DFT results

crystal & symmetry & functional & elastic Debye temperature [K] \\
\hline
HfPtSi & P2_1/m, #11 & PBEsol & 366.6 \\
In3GaS6 & P1 & PET-OMat-S+D3(BJ) (machine-learned potential) & 236.7 \\
TaW2Mo & P4mm & PBEsol & 364.5 \\
Y6GaTe5 & C2/m, #12 & PBEsol & 256.9 \\
Ti2RuAu & P4/mmm, #123 & PBEsol & 314.4 \\
CuAgAl2S3Te & P1, #1 & r2SCAN & 294.9 \\
Y3Mg2Ga & C2/m, #12 & r2SCAN & 315.6 \\
Ti2Co3NiGe4 & C222, #21 & PET-OMat-S (machine-learned potential) & 352.6 \\